Simulation summary

formula  system  theory  remark  result
amorphous Al2O3  reaction Al-O + H2 → Al-H + H-O of one molecule with one Al-O bond, at one 1.83 Å bond picked as typical, with the attacked Al bonded to 5 O, and the leaving O to 3 Al at angles of 98° and 107° to the bond, at the transition state  r²SCAN+rVV10  a learned potential made the glass  attacked-Al Bader charge 2.46 e; atoms-in-molecules (AIM) net charge of the leaving oxygen -1.47 e; Bader charge on the attacking H atom of the molecule -0.75 e; Bader charge on the transferred H atom 0.61 e
AlN (amorphous)  reaction Al-N + NH3 → Al-NH2 + H-N of one molecule with one Al-N bond, at one 1.9 Å bond picked as typical, with the attacked Al bonded to 4 N, and the leaving N to 4 Al at angles of 112°, 116° and 121° to the bond, before the molecule comes  r²SCAN+rVV10  a learned potential made the glass  attacked-Al Bader charge 2.41 e; atoms-in-molecules (AIM) net charge of the leaving nitrogen -2.40 e